DFT results

DFT (r2SCAN) gives Hf3Nb5Cu3 (I4mm) an E_form of -0.06 eV per atom.